First-principles data

[HSE06 on r²SCAN geometries] InGaZnO4 (amorphous), O atom (bonded to 1 In and 2 Ga; 3.05 Å from the defect) at an O vacancy holding one H (charge -1; as H on metal; the missing O was bonded to 3 In and 1 Ga; nearest metals Ga at 2.0 Å, Ga at 2.2 Å, In at 2.3 Å, In at 2.3 Å and In at 2.9 Å) (remark: such values missed their lab check; a learned potential made the glass; metals trap two of the electrons, and in HSE06 such forms are almost never as stable as charge +1; includes a lasting rearrangement of the glass): C_Q(¹⁷O) = 3.69 MHz